{"formula": "Rb2CuBi", "sg": "Cmcm", "xc": "DD-PBE0", "calculated energy band gap [eV]": 1.30}
{"formula": "Pt7Ni2", "sg": "P-31m", "xc": "r2SCAN+rVV10", "magnetic moment [Bohr magnetons per atom]": 0.44}
{"formula": "AuAsO4", "sg": "C2/c", "xc": "PET-OMAD-S (machine-learned potential)", "remark": "doubtful: it relaxed to a cell whose proportions differ from the given one's by over 8%; without LO-TO splitting", "highest-frequency Γ mode without LO–TO splitting [cm⁻¹]": 820}
{"formula": "CaNi3Al2", "sg": "P6/mmm", "xc": "GAM", "formation enthalpy [eV per atom]": -0.21}
{"formula": "RhCu2Al4", "sg": "Cmmm", "xc": "PET-OMat-S (machine-learned potential)", "atomic volume [Å³ per atom]": 14.5}
{"formula": "PtAuIn2", "sg": "P-3m1", "xc": "DFT-PBEsol", "atomic volume [Å³ per atom]": 21.0}
{"formula": "Ag2In2TeSe3", "sg": "C2", "xc": "DFT-HSE06", "atomic volume [Å³ per atom]": 29.7}
{"formula": "hexagonal GeO2", "case": "+3% biaxial strain in the (0001) plane", "xc": "DFT-r2SCAN", "elastic strain energy [meV per atom]": 5.411, "average in-plane stress (tensile positive) [GPa]": 2.035}
{"formula": "GaB2NAs2", "sg": "P3m1", "xc": "DFT-r2SCAN", "atomic volume [Å³ per atom]": 13.1}
{"formula": "ZnBi2SnO6", "sg": "R3", "xc": "DFT-PBEsol", "static relative permittivity": 34.4}
{"formula": "Cs2CuAuBr6", "sg": "I4/mmm", "xc": "DFT-HSE06", "remark": "doubtful: two programs disagree under PBEsol", "mean radius of the first coordination shell around the bromine site [angstrom]": 2.400}
{"formula": "Al2GeO5", "sg": "Cmcm", "xc": "DFT-r2SCAN", "theoretical density [g/cm³]": 4.353, "average distance from each atom to its closest neighbor [angstrom]": 1.826, "a-axis length [angstrom]": 3.580, "unit cell dimension b [angstrom]": 9.339, "unit-cell parameter c [angstrom]": 9.429, "⟨d_NN⟩ (Ge site, 6-fold coordination) [angstrom]": 1.903}
{"formula": "Ga6P2AsSb3", "sg": "P3m1", "case": "+1.2% uniaxial strain along [0001]", "xc": "DFT-PBEsol", "elastic strain energy [meV per atom]": 1.287, "uniaxial stress σ (positive in tension) [GPa]": 1.392}
{"formula": "Ba6HfO8", "sg": "Fm-3m", "xc": "OFR2", "atomic volume [Å³ per atom]": 20.2}
{"formula": "NaClF2", "sg": "C2/m", "xc": "r2SCAN0", "calculated minimum vertical band gap [eV]": 5.561}
{"formula": "Sc2InAlN4", "sg": "P2/m", "xc": "N12", "effective mass of electrons [m_0]": 0.50}
{"formula": "Mg3SSeTe", "sg": "Cm", "xc": "mBEEF", "atomic volume [Å³ per atom]": 27.1}
{"formula": "CeZrPd2Sb2", "sg": "C2/m", "case": "-1.5% uniaxial strain along [11-20]", "xc": "DFT-PBEsol", "Γ-point frequency of the computational cell's topmost phonon branch [cm⁻¹]": 211.6, "highest spin moment of any atom [μ_B]": 0.691, "elastic strain energy [meV per atom]": 1.879, "uniaxial stress σ (positive in tension) [GPa]": -1.888}
{"formula": "HfSnS4", "sg": "Cmmm", "xc": "DFT-r2SCAN", "electronic DOS in a window of about ±0.2 eV centered on the Fermi energy [states/eV per atom]": 0.041}
{"formula": "Zr2FeZn3", "sg": "R-3m", "xc": "DFT-PBEsol", "electronic DOS in a window of about ±0.4 eV centered on the Fermi energy [states/eV per atom]": 0.921, "G_H [GPa]": 67.54, "Hill Young's modulus E_H [GPa]": 171.2, "elastic constant C11 [GPa]": 198.1, "elastic constant C12 [GPa]": 85.30, "elastic constant C13 [GPa]": 80.00}
{"formula": "ZnCdGeSiAs4", "sg": "I-4", "xc": "DFT-HSE06", "formation enthalpy [eV per atom]": -0.16}
{"formula": "Mn2FeIn", "sg": "P4/mmm", "xc": "MACE-MPA-0 (machine-learned potential)", "remark": "doubtful: it relaxed to a cell whose proportions differ from the given one's by over 8%", "atomic volume [Å³ per atom]": 14.8}
{"formula": "NbCu3", "sg": "I4/mmm", "xc": "DFT-PBEsol", "electronic DOS in a window of about ±0.2 eV centered on the Fermi energy [states/eV per atom]": 0.375, "⟨v_F⟩ [10⁵ m/s]": 4.036, "G_H [GPa]": 55.25, "Hill Young's modulus E_H [GPa]": 150.9, "Poisson's ratio from the Hill-averaged bulk and shear moduli": 0.366, "isotropic aggregate V_P [km/s]": 5.352}
{"formula": "CuYIn", "sg": "P63/mmc", "xc": "DFT-HSE06", "elastic Debye temperature θ_D [K]": 299.1}
{"formula": "Hf5Al", "sg": "Cmmm", "xc": "DFT-HSE06", "bulk elastic modulus [GPa]": 104}
{"formula": "Ru7Pd", "sg": "Im-3m", "xc": "HSEsol", "remark": "doubtful: the cell is unstable against strain in DFT", "elastic constant C11 [GPa]": 87.06, "elastic constant C12 [GPa]": 452.0, "elastic constant C44 [GPa]": 209.4}
{"formula": "RuSF", "sg": "P3m1", "xc": "DFT (LDA)", "magnetic moment [Bohr magnetons per atom]": 0.12}
{"formula": "Pb2STe", "sg": "I-42d", "xc": "DFT-HSE06", "atomic volume [Å³ per atom]": 41.6}
{"formula": "rock-salt SrO", "case": "-1.6% biaxial strain in the (001) plane", "xc": "DFT-HSE06", "calculated minimum vertical band gap [eV]": 4.793, "experimental value": "unstrained SrO (NaCl type, Fm-3m): smallest direct gap 5.79 eV (single crystal, 2 K, direct gap at X point)"}
{"formula": "LiYPtSn", "sg": "F-43m", "xc": "r2SCAN-L", "orientationally averaged effective hole mass (harmonic average) [m_0]": 0.239}
{"formula": "CrCu5", "sg": "Cmmm", "xc": "DFT-PBEsol", "remark": "not the ground state", "atomic volume [Å³ per atom]": 11.8}
{"formula": "KRb3Pt2H4", "sg": "P-4m2", "case": "-0.8% uniaxial strain along [100]", "xc": "r2SCAN+D3(BJ)", "average high-frequency dielectric constant": 3.224, "long-wavelength refractive index n_∞ averaged over polarisation directions": 1.796}